Ta4CoP [P4/mcc, #124] | r²SCAN | EFG Vzz (Ta): 13.9 ×10²¹ V/m² | EFG asymmetry parameter η at the Ta site: 0.62 | magnitude of the Ta quadrupole coupling constant: 1068 MHz | highest Ta NQR frequency: 220 MHz | EFG Vzz (Co): 2.32 ×10²¹ V/m² | EFG asymmetry parameter η at the Co site: 0.00
CuTaS3 [P21/m, #11] | r²SCAN+rVV10 | EFG Vzz (Cu): 3.84 ×10²¹ V/m² | EFG asymmetry parameter η at the Cu site: 0.21 | magnitude of the Cu quadrupole coupling constant: 20.4 MHz | highest Cu NQR frequency: 10.3 MHz | EFG Vzz (Ta): 11.5 ×10²¹ V/m² | EFG asymmetry parameter η at the Ta site: 0.42
NaSnS2 [R-3m, #166] | r²SCAN | EFG Vzz (S): 0.20 ×10²¹ V/m² | EFG asymmetry parameter η at the S site: 0.00 | magnitude of the S quadrupole coupling constant: 0.334 MHz | highest S NQR frequency: 0.167 MHz
Y12Co6Zn [Im-3, #204] | r²SCAN | EFG Vzz (Y): -4.06 ×10²¹ V/m² | EFG asymmetry parameter η at the Y site: 0.73 | EFG Vzz (Co): 4.47 ×10²¹ V/m² | EFG asymmetry parameter η at the Co site: 0.98 | magnitude of the Co quadrupole coupling constant: 45.4 MHz | highest Co NQR frequency: 8.72 MHz